Simulation summary

DD-PBE0 on HSE06 geometries predicts that interstitial copper complexed with a hafnium-on-silicon substitution (Cu$_{\mathrm{i}}$–Hf$_{\mathrm{Si}}$) in alpha-quartz silica (No. 154) (charge 0, spin 1/2, about C1 symmetry) (remark: this charge is never the stable one) has a net spin on all the Cu atoms of 0.45 electrons, a net spin on all the Hf atoms of 0.21 electrons, a net spin on all the O atoms of 0.33 electrons and a net spin on all the Si atoms of 0.01 electrons.
optB86b-vdW on r2SCAN geometries predicts that chromium diffusing by the vacancy mechanism in divanadium nitride (No. 162) (on V's site, paired with a vacancy of V) (remark: the same calculation in r2SCAN missed its lab check) has an activation energy of diffusion at a fixed vacancy concentration of 2.49 eV.
RPBE on r2SCAN geometries gives manganese diffusing by the vacancy mechanism in rhodium silicide (No. 62) (on Rh's site, paired with a vacancy of Rh, axes b < a < c) (remark: not checked against measurements) a solute-vacancy binding energy (positive if they attract) of 0.14 eV.
hybrid DFT (HSE06) predicts that Sn-site Re in free-standing 1T-SnS$_2$ single layer (remark: such sites, shapes and spins missed their lab check) has a net spin moment (charge 0) of 3 μB, a distance from the Re atom to its nearest neighbour, S (charge 0) of 2.43 Å, a Bader charge of the Re atom (charge 0) of 1.49 e, a net spin moment (charge -1) of 2 μB, a distance from the Re atom to its nearest neighbour, S (charge -1) of 2.40 Å and a Bader charge of the Re atom (charge -1) of 1.34 e.
DFT (r2SCAN) predicts that a carbon-on-oxygen substitution (C$_{\mathrm{O}}$) in monoclinic zirconium dioxide (on the O site with 3 Zr neighbours at a mean 2.09 Å, net spin 0 μB at charge +6 and 1 μB at charge +5) (remark: it has rearranged away from the named sites; one charge is never the lowest (negative U); an unsure charge correction; this method missed its lab check) has a transition level above valence band (+6/+5) of 2.19 eV and a transition level below conduction band (+6/+5) of 1.97 eV.
BEEF-vdW on rev-vdW-DF2 geometries predicts that an ordered monolayer of the phosphonic acid C12H11O3P (R-PO(OH)2 → RPO3H* + ½ H2, R = biphenyl-4-yl) on bare Ni(111) surface (remark: not checked against measurements; a small difference, which magnifies errors) has a reaction energy per added molecule (on going from 3.21 to 3.85 per nm², negative if favourable) of -1.4 eV and a reaction energy per added molecule (on going from 3.85 to 4.81 per nm², negative if favourable) of 0.5 eV.
DFT (r2SCAN) gives the 12 non-hydroxyl O atoms (those within 4 Å of the defect) at interstitial H (charge -1; as a hydroxyl; nearest metals Ga at 2.4 Å, Ga at 2.5 Å, In at 2.6 Å, Ga at 2.7 Å and In at 2.9 Å) in amorphous In-Ga-Zn oxide (In:Ga:Zn = 2:3:1) (remark: not checked against measurements; a learned potential made the glass; it may ionize in a larger cell; metals trap two of the electrons, and in HSE06 such forms are almost never as stable as charge +1; without the cell's charged background, about 0.2 eV higher per unit of positive charge) a mean initial-state O 1s binding-energy shift (relative to the same atoms without the defect) of -0.09 eV.
LAK on r2SCAN geometries predicts that an O atom (bonded to 3 Ga; 3.87 Å from the defect) at interstitial H (charge -1; as a hydroxyl; nearest metals Zn at 2.5 Å, Ga at 2.5 Å, Zn at 2.5 Å, Ga at 2.6 Å and Ga at 3.0 Å) in amorphous oxide of Ga and Zn in the atomic ratio 1:1 (remark: such values missed their lab check; a learned potential made the glass; metals trap two of the electrons; includes a lasting rearrangement of the glass) has a quadrupole coupling C_Q of ¹⁷O of 4.44 MHz.